Calculated properties

PBEsol on r²SCAN geometries run on Ga interstitial in a-InGaZnO4, Fermi level at mid-gap (remark: not checked against measurements; a learned potential made the glass) finished: lowest-energy charge state = 3 e
DD-PBE0 on r²SCAN geometries run on borosilicate glass with four B for every 15 Si, containing one interstitial K atom, Fermi level at mid-gap (remark: not checked against measurements; the glass is a bond-switching model) finished: lowest-energy charge state = 1 e